{"formula": "TiO2 (rutile, 16 f.u.) with Sc-for-Ti substitution (×3) and interstitial Sc (×1)", "case": "lowest-energy arrangement identified, zero stress, space group P1, ideal rutile cell setting with a ≤ b", "xc": "PBEsol on r2SCAN+rVV10 geometries", "remark": "this method missed its lab check; the rutile cell can't hold a distortion that may lower it", "ion-clamped dielectric constant in the a direction": 5.93, "optical dielectric constant along the b axis": 5.83, "ε^∞_cc": 6.97}
{"formula": "TiO2 (anatase, 16 f.u.) with Ti partially replaced by 1 Ga and 1 P", "case": "stress-free P1 structure, lowest-energy arrangement identified, parent anatase axes, a ≤ b", "xc": "GGA-PBEsol", "remark": "the same calculation in PBEsol on the r2SCAN+rVV10 structure missed its lab check", "ion-clamped dielectric constant in the a direction": 6.47, "optical dielectric constant along the b axis": 6.09, "ε^∞_cc": 5.72}
{"formula": "anatase TiO2 with 1 Sc for Ti and 1 V for Ti in 16 formula units", "case": "lowest arrangement found, stress-free, space group P1, the ideal anatase cell's axes a ≤ b", "xc": "GGA-PBEsol", "remark": "the same calculation in PBEsol on the r2SCAN+rVV10 structure missed its lab check", "ion-clamped dielectric constant in the a direction": 6.73, "optical dielectric constant along the b axis": 6.57, "ε^∞_cc": 6.22}
{"formula": "anatase TiO2 with 2 In for Ti and 1 O vacancy in 24 formula units", "case": "lowest arrangement found, stress-free, space group Pmm2, the ideal anatase cell's axes a ≤ b", "xc": "DFT-LDA", "remark": "the same calculation in PBEsol on the r2SCAN+rVV10 structure missed its lab check", "ion-clamped dielectric constant in the a direction": 6.55, "optical dielectric constant along the b axis": 6.23, "ε^∞_cc": 5.96}
{"formula": "perovskite BaTiO3:Y,F (1 Y_Ti + 1 F_O per 8 f.u.)", "case": "zero-stress geometry in P1, lowest-energy atomic arrangement found, axes chosen so that a_pc ≤ b_pc ≤ c_pc", "xc": "PBEsol on r2SCAN+rVV10 geometries", "remark": "this method missed its lab check", "ion-clamped dielectric constant in the a direction": 5.40, "optical dielectric constant along the b axis": 5.33, "ε^∞_cc": 5.21}
{"formula": "TiO2 in its anatase form", "case": "(100) film at +3% biaxial strain, space group Imma, the ideal anatase cell's axes", "xc": "DFT-LDA", "remark": "the same calculation in PBEsol on the r2SCAN+rVV10 structure missed its lab check", "ion-clamped dielectric constant in the a direction": 7.13, "optical dielectric constant along the b axis": 6.52, "ε^∞_cc": 6.23}
{"formula": "perovskite SrTiO3 with 1 La for Sr and 1 N for O in 8 formula units", "case": "lowest arrangement found, stress-free, space group P1, pseudocubic axes a ≤ b ≤ c", "xc": "GGA-PBEsol", "remark": "the same calculation in PBEsol on the r2SCAN+rVV10 structure missed its lab check", "ion-clamped dielectric constant in the a direction": 6.38, "optical dielectric constant along the b axis": 6.34, "ε^∞_cc": 6.84}
{"formula": "perovskite phase of SrZrO3", "case": "biaxially strained (001) film, ε = +1%, Pnma structure, pseudocubic axes a_pc ≤ b_pc", "xc": "DFT-LDA", "remark": "the same calculation in PBEsol on the r2SCAN+rVV10 structure missed its lab check", "ion-clamped dielectric constant in the a direction": 4.68, "optical dielectric constant along the b axis": 4.68, "ε^∞_cc": 4.63}
{"formula": "perovskite SrTiO3/SrSnO3 (111) superlattice", "case": "layers 3 and 1 cation planes thick, unstressed C2/m cell, pseudo-cubic axes ordered a ≤ b ≤ c", "xc": "GGA-PBEsol", "remark": "the same calculation in PBEsol on the r2SCAN+rVV10 structure missed its lab check; its symmetry isn't settled", "ion-clamped dielectric constant in the a direction": 5.60, "optical dielectric constant along the b axis": 5.60, "ε^∞_cc": 5.60}
{"formula": "perovskite phase of CaZrO3", "case": "(001) film at +3% biaxial strain, space group Cc, pseudocubic axes a ≤ b", "xc": "GGA-PBEsol", "remark": "the same calculation in PBEsol on the r2SCAN+rVV10 structure missed its lab check", "ion-clamped dielectric constant in the a direction": 4.53, "optical dielectric constant along the b axis": 4.53, "ε^∞_cc": 4.51}
{"formula": "Al-substituted rutile TiO2 (8-f.u. supercell, 2 Al_Ti, 1 oxygen vacancy)", "case": "(001) epilayer, -1% biaxial strain, most stable atomic arrangement identified, sp. gr. Cm, ideal rutile crystal axes chosen so that a ≤ b", "xc": "DFT-LDA", "remark": "the same calculation in PBEsol on the r2SCAN+rVV10 structure missed its lab check", "ion-clamped dielectric constant in the a direction": 5.71, "optical dielectric constant along the b axis": 5.71, "ε^∞_cc": 6.56}
{"formula": "(110) SrO/BaO superlattice in the rock-salt structure", "case": "2 and 2 cation planes in turn, stress-free, space group Pmmn, pseudocubic axes a ≤ b", "xc": "GGA-PBEsol", "remark": "the same calculation in PBEsol on the r2SCAN+rVV10 structure missed its lab check", "ion-clamped dielectric constant in the a direction": 4.10, "optical dielectric constant along the b axis": 4.10, "ε^∞_cc": 4.15}
{"formula": "rutile TiO2 with 2 Nd for Ti and 1 O vacancy in 12 formula units", "case": "lowest arrangement found, stress-free, space group P1, the ideal rutile cell's axes a ≤ b", "xc": "PBEsol on r2SCAN+rVV10 geometries", "remark": "this method missed its lab check; the rutile cell is partly reconstructed; the rutile cell can't hold a distortion that may lower it", "ion-clamped dielectric constant in the a direction": 6.15, "optical dielectric constant along the b axis": 6.35, "ε^∞_cc": 6.43}
{"formula": "beryllium-doped TiO2 anatase (1 Be in place of titanium and 1 vacant oxygen site in 16 formula units)", "case": "stress-free P1 structure, lowest-energy arrangement identified, parent anatase axes, a ≤ b", "xc": "PBEsol on r2SCAN+rVV10 geometries", "remark": "this method missed its lab check", "ion-clamped dielectric constant in the a direction": 6.36, "optical dielectric constant along the b axis": 6.24, "ε^∞_cc": 5.81}
{"formula": "rock-salt MgO supercell with 4 of its 16 Mg atoms replaced by Be", "case": "one quasi-random cell, (001) film clamped to the lattice of NbN, space group P1, pseudocubic axes a ≤ b", "xc": "DFT-LDA", "remark": "the same calculation in PBEsol on the r2SCAN+rVV10 structure missed its lab check; the rock-salt cell is far from its ideal form", "ion-clamped dielectric constant in the a direction": 3.15, "optical dielectric constant along the b axis": 3.16, "ε^∞_cc": 3.08}
{"formula": "periodic (001) heterostructure of rutile-structured TiO2 and HfO2", "case": "I-4 phase, 2/2 cation-layer periodicity, no external stress, ideal rutile frame with a ≤ b", "xc": "PBEsol on r2SCAN+rVV10 geometries", "remark": "this method missed its lab check; functionals give different space groups", "ion-clamped dielectric constant in the a direction": 5.87, "optical dielectric constant along the b axis": 5.87, "ε^∞_cc": 6.59}